HSE06 predicts that trigonal LaScNi2Sn2 in #164 (+1.5% shear strain between [11-20] and [0001]) has a lowest ω_opt(Γ) (< 0 if imaginary) of 89.67 1/cm.
CAM-B3LYP gives tetragonal K3In2Br5 in #139 (+3.38% shear strain between [110] and [001]) a lowest ω_opt(Γ) (< 0 if imaginary) of 18.14 1/cm.
vdW-DF predicts that trigonal Tl2Al2SeTe3 in #156 has a lowest ω_opt(Γ) (< 0 if imaginary) of 10.39 1/cm.
PBEsol predicts that monoclinic Ga2Al3O8 in #12 (+2% biaxial strain in the (010) plane, other dimensions held) has a lowest ω_opt(Γ) (< 0 if imaginary) of 155.1 1/cm.
PBEsol gives orthorhombic HfSeH2 in #31 (-1% uniaxial strain along [100]) a lowest ω_opt(Γ) (< 0 if imaginary) of 105.5 1/cm.
PBEsol predicts that orthorhombic RbAuS in #63 has a lowest ω_opt(Γ) (< 0 if imaginary) of 31.01 1/cm.
r²SCAN predicts that Cu3BiS4 in P-43m (remark: doubtful) has a lowest ω_opt(Γ) (< 0 if imaginary) of 57.55 1/cm.
SevenNet-l3i5+D3(BJ) (machine-learned potential) gives tetragonal BeZnGe2As4 in #82 (+1% uniaxial strain along [110]) a lowest ω_opt(Γ) (< 0 if imaginary) of 70.11 1/cm.